Calculated properties

* Li6B4O9 (space group P21/c): r2SCAN nearest-neighbour B–O distance 1.33 Å, nearest-neighbour Li–O distance 1.88 Å
* monoclinic BaIrO3 (space group C2/m): HSE06 conduction-band effective mass 3.90 m₀
* InSb: r²SCAN+rVV10 occupation n_5s per In atom 1.1, centroid of the occupied In 5s PDOS (E_VBM = 0) -5.95 eV, occupation n_5p per In atom 1.9, occupation n_5s per Sb atom 1.5, centroid of the occupied Sb 5s PDOS (E_VBM = 0) -9.35 eV, occupation n_5p per Sb atom 3.5
* Ag2GeTe3 (space group Cmc21): r²SCAN+rVV10 mh* (∥ c) 0.36 m₀, hole mass along the b-axis 0.71 m₀, hole effective mass along the a axis 1.5 m₀
* HfNb3Mn8 (space group Cm): r2SCAN shortest Mn–Mn distance 2.41 Å, nearest-neighbour Nb–Mn distance 2.86 Å, shortest Nb–Nb distance 2.88 Å, nearest-neighbour Hf–Mn distance 2.91 Å
* MgCrRh2 (space group P4/mmm): r2SCAN volume dependence of the magnetic moment, ∂ln m/∂ln V 0.80, B 154 GPa
* Ge2As2Se5 (space group P-3m1): HSE06 calculated smallest direct band-gap energy Eg,dir 0.74 eV, calculated Eg^SOC 0.70 eV
* YBiSe3 (space group R3m): r2SCAN r2SCAN band gap before spin-orbit correction 1.38 eV
* La2PdSi3 (space group P6/mmm): r2SCAN elastic constant C11 204 GPa, elastic constant C12 62.1 GPa, elastic constant C13 50.2 GPa, elastic constant C33 143 GPa, elastic constant C44 55.6 GPa
* Y2Zn16Al (space group R3m): r2SCAN shortest Zn–Zn distance 2.52 Å, nearest-neighbour Zn–Al distance 2.57 Å, nearest-neighbour Y–Zn distance 3.03 Å, nearest-neighbour Y–Al distance 3.09 Å
* BaPd3Sn2 (space group P6/mmm): r2SCAN occupation n_5p per Sn atom 2.9, occupied Sn 5p band center relative to the Fermi level -3.33 eV
* tachyhydrite (CaMg2Cl6·12H2O): r²SCAN+rVV10 E_hull 5 meV/atom, energy of cohesion 3.69 eV atom⁻¹, density ρ 1.74 g/cm3 [experimental value: density = 1.673 g/cm³ (tachyhydrite, X-ray cell)]